Calculated properties

Compound & Symmetry & Case & Functional & Remark & Result \\
\hline
IrNi$_{4}$ & Immm & - & DFT (PBEsol) & - & a-axis lattice constant 2.557 Å; unit-cell edge length b 3.510 Å; lattice parameter c 12.51 Å; calculated density 12.64 g cm⁻³; ⟨d$_{NN}$⟩ 2.452 Å \\
carbon disulfide & P4$_{2}$/mnm & at 2 GPa & rVV10 & - & lowest zone-centre optic mode frequency (negative when imaginary) 78.12 cm-1 \\
RbKCdO$_{2}$ & I4mm & -3% biaxial strain in the (001) plane & hybrid DFT (HSE06) & - & average volume per atom 22.6 A^3/atom \\
WTi4 & C2/m & - & MACE-MPA-0 (machine-learned potential) & - & lowest zone-centre optic mode frequency (negative when imaginary) 89.92 cm-1 \\
InScB$_{2}$N$_{4}$ & P3m1 & - & DFT (PBEsol) & - & optical extinction coefficient at a wavelength of 193 nm 1.305 \\
Sc$_{3}$YGaN$_{5}$ & Imm2 & - & rMS-RPBEl & doubtful: the cell isn't fully relaxed & electron effective mass m* 0.30 mₑ \\
Ba$_{2}$WInO$_{6}$ & Fm$\bar{3}$m & - & DFT (r2SCAN) & - & calculated density 7.844 g cm⁻³; ⟨d$_{NN}$⟩ 2.186 Å; a-axis lattice constant 8.276 Å; average distance from the In site to its 6 nearest neighbors 2.160 Å \\
Ru$_{9}$Rh & P$\bar{6}$m2 & - & SevenNet-0 (machine-learned potential) & - & average volume per atom 14.0 A^3/atom \\
Nb$_{2}$TiTa$_{5}$ & Imm2 & - & MACE-MPA-0 (machine-learned potential) & - & average volume per atom 18.1 A^3/atom \\
2H-TaS2 & P63/mmc & - & DFT (LDA) & - & average DOS within approximately ±0.2 eV of the Fermi level 0.772 states/eV per atom \\
Ti$_{2}$Fe$_{2}$Ir$_{4}$CoNi$_{3}$Ga$_{4}$ & Fmm2 & - & DFT (PBEsol) & - & magnetization M 0.36 μB per atom \\
Hf$_{4}$Ni$_{3}$Au & Pm & - & DFT (r2SCAN) & - & average DOS within approximately ±0.2 eV of the Fermi level 0.588 states/eV per atom \\